DFT results

Within HSE06, C on O's site in Dy2O3 (space group Ia-3) is found to have a distance between C and its nearest neighbor O in the +6 charge state of 1.39 Å and a displacement of C from the lattice site in charge state +6 of 2.65 Å.